| Compound | Space group | Case | experiment | Functional | Result |
|---|---|---|---|---|---|
| ordered Sc₀.₈In₀.₂N (010) | Immm | 4.5 Å thick film | - | LDA | ionization potential (IP) 4.25 eV |
| ordered InBr₀.₅I₀.₅ (010) | Amm2 | 9.3 Å thick film | - | HSE | theoretical minimum vertical band gap 1.861 eV |
| TiSn2Se6 | - | As substituting for Se (next to 3 Sn) in a sheet, 1 in 18 | - | MACE-MPA-0 (machine-learned potential) | ΔE_sub 1.35 eV |
| ordered AlP₀.₂As₀.₈ (11-20) | R3m | 4.0 Å thick film | - | GGA-PBEsol | mean distance to the closest neighbouring atom 2.371 angstrom; film thickness (nucleus to nucleus) 2.525 angstrom; minimum nearest-neighbour distance 2.295 angstrom |
| ordered Mg₀.₈Zn₀.₂O | R-3m | - | - | LDA | theoretical maximum gap around the Fermi energy 3.529 eV; theoretical HOMO-LUMO gap 3.529 eV |
| face-centered cubic Ru (111) | - | 8.8 Å thick film | Ru (hcp, P63/mmc): work function = 4.7 eV | LDA | E_vac − EF 5.30 eV |
| Sc₄Ir₇Si₆ | Im-3m | Nᵢ×, 34-atom simulation cell | - | r²SCAN | largest host-atom relaxation distance 0.263 angstrom |
| ordered Sn₀.₅Si₀.₅O₂ | C222₁ | V_Si×, 24-atom simulation cell | - | r2SCAN+D3(BJ)-ATM | cell spin magnetic moment 4 μ_B; maximum local spin moment 1.112 μ_B |
| K2PdCl4 | P4/mmm | Na substituting for K, 1 in 8 | - | r2SCAN+rVV10 | ΔE_sub 0.64 eV |
| Pd₂Au (001) | Cmcm | 7.9 Å thick film | - | revPBE | average DOS within approximately ±0.2 eV of the Fermi level 1.247 states/eV per atom |
| Y₄AsO₄Cl | P2/m | - | - | SevenNet-l3i5+D3(BJ) (machine-learned potential) | K0 106 GPa |
| Mn₂CoNiP₂ (010) | P2₁/m | 6.8 Å thick film | - | r²SCAN | theoretical band gap Eg 0.00 eV |